* tungsten ditelluride [Pmn2₁]: rVV10 density of states within about 0.4 eV of the Fermi energy 0.295 states/eV per atom
* ordered Na₀.₅Li₀.₅NbO₃ [R3], neutral Li antisite on the Nb site (site 1 of 2), cell size N_atoms = 40: SCAN theoretical largest gap near EF 1.689 eV, theoretical energy separation between the highest filled and lowest empty states 0.000 eV
* ordered MgSe₀.₂₅Te₀.₇₅ (010) surface [Cm], film thickness 11.3 Å: HSEsol theoretical band gap 3.19 eV
* silicon [C2/m], neutral lattice vacancy (site 4 of 4), 48-site supercell, all Δμ = 0 relative to the elemental phases: DFT (LDA) (remark: doubtful: it includes the strain energy of another functional's geometry) formation energy 3.24 eV
* ordered Ge₁.₅Sn₁.₅N₄ [Pm]: DFT-PBEsol ρ_calc 5.667 g/cc, ⟨dNN⟩ 1.893 Å, unit-cell parameter a 8.392 Å, b-axis length 3.247 Å, lattice parameter c 8.428 Å, conventional-cell β 118.9 deg
* ordered In₀.₄Ga₀.₆N [C2], neutral missing N atom (site 2 of 3), cell size N_atoms = 30: DFT-PBEsol average outward relaxation of the first-neighbor shell around the defect -0.038 Å, maximum host-atom displacement 0.217 Å
* ZrMoWN₃ [Cmc2₁]: WC density of states within about 0.4 eV of the Fermi energy 0.302 states/eV per atom
* TiAlO₃ [R3c]: DFT-PBEsol unit-cell parameter a 4.959 Å, lattice parameter c 13.33 Å, ρ_calc 4.311 g/cc, ⟨dNN⟩ 1.898 Å, average bond length from Al to its 6 closest atoms 1.932 Å